First-principles data

r2SCAN gives Li on an interstitial site at the Shockley partial with a 90° angle between Burgers vector and dislocation line in Ge (Fd$\bar{3}$m) (Burgers vector 1/6⟨112⟩, line along ⟨110⟩, glide plane (111), core structure: glide set, with the double-period reconstruction, one defect per 16.1 Å of line) (remark: this method missed its lab check in Si) a binding energy to the dislocation in charge state +1 (positive = attractive) of 0.28 eV.